Calculated properties

Crystal, Space group, System, Functional, Remark, Result
amorphous In-Ga-Zn oxide (In:Ga:Zn = 1:4:1), -, "Zn atom (neighbours O at 1.84, 1.85 and 1.98 Å; nearest metal In at 3.07 Å; 3.83 Å from the defect) at an O vacancy (charge +2; the missing O was bonded to 1 In and 2 Ga; nearest metals Ga at 2.1 Å, In at 2.1 Å, Ga at 2.6 Å, Ga at 3.0 Å and In at 3.5 Å)", HSE06 ΔSCF on r²SCAN geometries, "not checked against measurements; a learned potential made the glass; without the cell's charged background, about 0.2 eV higher per unit of positive charge", core-level Zn 2p binding-energy shift (relative to its element's mean in the defect-free film) 0.74 eV
rhombohedral LiNbO3, R3c, Re at the Nb position (Re_Nb), G0W0@r²SCAN + r²SCAN relaxation energies, "spin-orbit coupling matters here, and is left out; less sure for a partly filled d or f shell; a charge may not be stable; the host's gap is unsure; not converged with the cell's size; not checked against measurements", transition level above valence band (+2/+1) 2.98 eV
MgZnO2 (Pmc21) with Ga on 6.25% of the Mg sites (1.3×10²¹ cm⁻³), -, "ordered alloy, periodic array of neutral dopants, at the undoped r2SCAN lattice, no spin-orbit coupling", TASK on r²SCAN geometries, not checked against measurements, "dopant scattering potential for electrons (rms matrix element times cell volume, between states 0.74 Å⁻¹ apart and 1.26 eV from the band edge) 100 eV Å³"
"CH3CH(CH2)CH3(ads) → CH3C(CH2)CH3(ads) + H(ads) on Al3Ta(110) (Al termination, Al precoverage 17.2 nm⁻²)", -, surface cell area 1.4 nm², rev-vdW-DF2, -, C-H distance in the transition state (breaking bond) 1.94 Å; magnitude of the transition state's imaginary frequency (rigid slab) 216 cm-1; net Bader charge on the adsorbate in the transition state -0.86 e; zero-point correction to the forward barrier -0.17 eV
cubic CdS, F-43m, "tensile axis ∥ [111], all other σij = 0", r2SCAN, on a k-mesh that may miss the band edges, calculated band gap (at 0% tensile strain) 1.54 eV; calculated band gap (at 1% tensile strain) 1.51 eV; calculated band gap (at 2.5% tensile strain) 1.46 eV; calculated band gap (at 5% tensile strain) 1.35 eV; calculated band gap (at 7.5% tensile strain) 1.21 eV; calculated band gap (at 10% tensile strain) 1.06 eV
GaN, -, "P–N complex (P_N–N_i), charge 0, spin 1/2, about Cs symmetry, nucleus: P with 1 N at 1.61 Å and 4 Ga at 2.17 to 2.67 Å, part of the defect and with the most spin", PBEsol on HSE06 geometries, -, net spin on the atom (in its Voronoi cell) 0.538 electrons
monoclinic HfO2, P21/c, "W–Y complex (W_Hf–Y_Hf), most stable geometry for each charge state", HSE06, not checked against measurements, transition level above valence band (+1/0) 3.05 eV; pressure coefficient of the transition level's height above the valence band (+1/0) 4 meV/GPa; pressure coefficient of the transition level's depth below the conduction band (+1/0) -4 meV/GPa
MgO, -, "Ga–Ti complex (Ga_Mg–Ti_Mg), charge -1, spin 1, about C2v symmetry, nucleus: Ga with 6 O at 2.18 to 2.43 Å, part of the defect, 2.74 Å from the atom with the most spin", HSE06, -, quadrupole coupling eQVzz/h of ⁶⁹Ga -15.5 MHz; field-gradient asymmetry η 0.15; net spin on the atom (in its Voronoi cell) -0.005 electrons; net s spin on the atom (in its PAW sphere) -0.034 electrons; net p spin on the atom (in its PAW sphere) 0.008 electrons; net d spin on the atom (in its PAW sphere) 0.003 electrons
amorphous SiO2 with 4.1 F per nm², -, "ligand transfer F* + Si(CH3)3(NMe2) → NMe2* + SiF(CH3)3, which hands NMe2 to a top Si atom (originally bonded to 3 O and 1 F), 1.45 nm² cell", ωB97M-V//r²SCAN+rVV10, "r2SCAN+rVV10 missed its lab check on barriers; a higher saddle may lie on the way; one patch of a glass that a learned potential made; the surface is metastable, as it has a lower form", "activation barrier (from the adsorbed state) 1.08 eV; transition-state energy (relative to the separated reactants) 0.50 eV; reverse barrier (from the adsorbed products) 1.11 eV; overall barrier (largest rise from any state to a later one, desorption included) 1.08 eV"
"Si0.5Ge0.5(001)-(2×1) at the Si in-plane lattice parameter (ε = −2.0%), otherwise clean", -, "reaction Si2H5* → SiH2* + SiH3* (decomposition of an adsorbed fragment; the group's SiH3 moves to a surface Si atom that is two bonds from its site, and its Si atom bonds to a surface Ge atom that is two bonds from its site) at the two atoms of one dimer (Si-Si2H5 and Si-H), 2.36 nm² surface cell", RPBE//r²SCAN+rVV10, r2SCAN+rVV10 missed its lab check on barriers; a lower path may exist; one random arrangement of the alloy; other bonds change too; the product isn't quite the equation's; the reference surface isn't in its lowest form, reverse barrier 0.29 eV
ZrSi2, Cmcm, "Co migration by the interstitial mechanism, axes c < a < b", r2SCAN, -, Bader charge of Co (in the lowest state) -1.28 e; magnetic moment of Co (in the lowest state) 0 μB; relaxation volume (in the lowest state) 7.6 Å³; shortest Co-Si distance (in the lowest state) 2.20 Å
"Si2H6 adsorbed on CsCl-type RuSi(110), Ru/Si termination, Cl precoverage 7.2 nm⁻²", -, surface cell area 0.97 nm², optB88-vdW//rev-vdW-DF2, "the same calculation in rev-vdW-DF2 missed its lab check on clean surfaces; the surface itself rearranges; the layer rearranges into a higher form than its reference, and a lower one may exist; an adsorbate has partly split; it may split as it lands", change in adsorption energy from the clean surface (positive if weaker) 0.85 eV